Computed values

Compound & Space group & Case & Functional & Remark & Result \\
\hline
Bi$_3$InSb$_2$Te$_9$ & Cm & - & HSE06+D3(BJ) & doubtful: it includes the strain energy of another functional's geometry & enthalpy of formation -0.21 eV atom⁻¹ \\
AuBa$_2$Cu & Amm2 & - & AM05 & - & average DOS within approximately ±0.2 eV of the Fermi level 0.691 states/eV per atom; mean carrier speed at the Fermi energy 4.493 10⁵ m/s \\
AgLaZn$_2$(110) & Fm$\bar{3}$m & 9.7 Å slab & HSE & doubtful: it includes the strain energy of another functional's geometry & surface energy γ 0.88 J m-2 \\
Cu$_2$PSe$_4$ & I$\bar{4}$2m & - & GGA-PBEsol & - & elastic constant C$_{33}$ 61.51 GPa; elastic constant C$_{44}$ 22.71 GPa; Poisson's ratio (Voigt–Reuss–Hill average) 0.343; longitudinal sound speed in the polycrystalline material 3.324 km/s; aggregate shear-wave velocity V$_S$ 1.623 km/s; elastic Debye temperature θ$_D$ 195.0 K \\
Mo$_3$Nb$_2$Ta(010) & Amm2 & 9.6 Å slab & GGA-PBEsol & - & work function 3.94 eV \\
Rh2Pd7 & P-31m & neutral Pd-on-Rh antisite, 27-atom cell & r²SCAN & - & mean radial displacement of the defect's first coordination shell (positive outward) 0.014 Å; maximum host-atom displacement 0.046 Å \\
CrF$_5$ & C2/c & Cl-on-F substitution ($\mathrm{Cl_{F}}$) (site 2 of 3), site fraction 1/30 & rVV10 & - & total spin magnetic moment of the cell 6 μ_B; maximum local spin moment 0.876 μ_B \\
Se$_3$TeZn$_4$ & I4mm & - & r²SCAN+rVV10 & - & reciprocal of the direction-averaged inverse hole effective mass 0.386 m_0; isotropic shear modulus μ (Hill approximation) 16.71 GPa; Hill Young's modulus E$_H$ 40.85 GPa; energy of mixing ΔE$_{mix}$ (reference states: ZnTe and ZnSe, both in space group P4/nmm) 5.965 meV per atom; Poisson's ratio (Voigt–Reuss–Hill average) 0.223 \\
Al$_2$Cr(001) & I4$_1$/amd & 11.5 Å slab & HISS & - & computed bandgap 0.00 eV \\
Ag$_3$CuIn(100) & Pnma & 7.0 Å slab & r²SCAN & - & surface energy γ 1.08 J m-2 \\
BC$_4$CuN$_4$ & P$\bar{4}$3m & vanadium-on-Cu substitution, site fraction 1/4 & r²SCAN & - & unit-cell parameter a 5.409 Å; mean dopant–neighbour distance over the 4 closest atoms 1.996 Å; relative change in volume per atom 1.346 % \\
Pb$_7$S$_2$Te$_5$ & P$\bar{1}$ & In-on-Pb substitution ($\mathrm{In_{Pb}}$) (next to 3 S and 3 Te), site fraction 1/14 & r²SCAN & - & computed largest energy gap near the Fermi level 0.357 eV; computed energy gap between occupied and unoccupied states 0.000 eV \\
CdNa$_2$Se$_4$Si & I$\bar{4}$2m & - & GGA-PBEsol & - & elastic Debye temperature θ$_D$ 195.2 K \\
Ga$_4$In$_4$SSe$_7$ & P1 & neutral antisite S on the Se sublattice ($\mathrm{S_{Se}}$) (site 1 of 7), calculated in a cell of 32 atoms & LC-ωPBE & - & computed largest energy gap near the Fermi level 5.871 eV; computed energy gap between occupied and unoccupied states 5.871 eV \\
Ga$_4$MnRu$_5$ & P4/mmm & - & PET-OMat-S (machine-learned potential) & - & lowest optical-branch frequency at the BZ center (negative for an imaginary mode) 65.53 cm⁻¹ \\
Cd$_2$HgSe$_2$Te & Cm & Cl-on-Se substitution ($\mathrm{Cl_{Se}}$) (next to 2 Cd and 2 Hg), site fraction 1/12 & r²SCAN & - & unit-cell parameter a 14.68 Å; unit-cell edge length b 4.517 Å; lattice parameter c 6.302 Å; mean dopant–neighbour distance over the 4 closest atoms 2.986 Å; relative change in volume per atom 1.604 % \\
BaHfS3 & Cmcm & neutral Hf interstitial, 30-atom cell, from the pure elements & TM & doubtful: it includes the strain energy of another functional's geometry & formation enthalpy -0.41 eV \\
RhTa$_5$ & P4/mmm & Sn-on-Ta substitution ($\mathrm{Sn_{Ta}}$) (site 2 of 3), site fraction 1/20 & TM & - & average DOS within approximately ±0.4 eV of the Fermi level 0.799 states/eV per atom \\
Cd$_2$MgS$_3$ & Cm & neutral vacant Cd site ($\mathrm{Va_{Cd}}$) (site 2 of 4), calculated in a cell of 36 atoms & DFT-LDA & doubtful: the moment doesn't fit the electron count, so bands are partly filled on this k-mesh & total spin magnetic moment of the cell 1.563 μ_B; maximum local spin moment 0.162 μ_B \\
In$_5$S$_2$SeTe$_2$(11$\bar{2}$0) & R$\bar{3}$m & 6.2 Å slab & PET-OMAD-S (machine-learned potential) & - & surface energy γ 0.33 J m-2 \\
RbLiBr2 & Immm & (001) surface, 7.7 Å film & HSE12s & - & computed bandgap 4.99 eV \\
B$_3$NbSc & Cmcm & neutral vacant Nb site ($\mathrm{Va_{Nb}}$), calculated in a cell of 50 atoms & HSE & - & average DOS within approximately ±0.4 eV of the Fermi level 0.236 states/eV per atom \\
CdPdY & P$\bar{6}$2m & - & PET-MAD-S 1.6 (machine-learned potential) & - & isotropic shear modulus μ (Hill approximation) 24.16 GPa; Hill Young's modulus E$_H$ 65.66 GPa; elastic constant C$_{11}$ 108.6 GPa; elastic constant C$_{12}$ 65.52 GPa; elastic constant C$_{13}$ 68.11 GPa; elastic constant C$_{33}$ 84.28 GPa \\
tetragonal BaO$_3$Ti & P4mm & Lu-on-Ba substitution ($\mathrm{Lu_{Ba}}$), site fraction 1/8 & optB88-vdW & doubtful: it includes the strain energy of another functional's geometry & substitution energy 0.64 eV \\
Al$_5$Ni$_2$TaTi$_2$(101) & P4/mbm & 5.3 Å slab & r²SCAN & - & average DOS within approximately ±0.2 eV of the Fermi level 0.615 states/eV per atom \\
Sn3PtS8 & P2/m & sheet, 2 layers & r²SCAN+D3(BJ) & - & computed bandgap 1.88 eV \\
V2GaC & P63/mmc, No. 194 & substitutional Br on the C site, substitution level 1/8 & HISS & - & average DOS within approximately ±0.4 eV of the Fermi level 0.395 states/eV per atom \\
CuHfMgO$_4$ & Imma & - & HSE & doubtful: it includes the strain energy of another functional's geometry & enthalpy of formation -2.50 eV atom⁻¹ \\
AgLa$_3$O$_6$(110) & P2/m & 12.7 Å slab & r²SCAN & - & ionization potential 5.61 eV \\
Hf$_3$Ir$_6$ScY$_2$ & Immm & - & r²SCAN & - & average DOS within approximately ±0.4 eV of the Fermi level 0.595 states/eV per atom; isotropic shear modulus μ (Hill approximation) 38.33 GPa; Hill Young's modulus E$_H$ 107.3 GPa; energy of mixing ΔE$_{mix}$ (reference states: ScHfIr$_2$ and YHfIr$_2$, both in space group I4/mmm) 4.639 meV per atom; Poisson's ratio (Voigt–Reuss–Hill average) 0.400; longitudinal sound speed in the polycrystalline material 3.956 km/s \\
antifluorite K$_2$Po(111) & - & 4.8 Å slab & r²SCAN & - & EA 1.36 eV \\
Cu$_2$Ni$_2$Ru(11$\bar{2}$0) & R$\bar{3}$m & 7.7 Å slab & HSE & - & computed bandgap 0.00 eV \\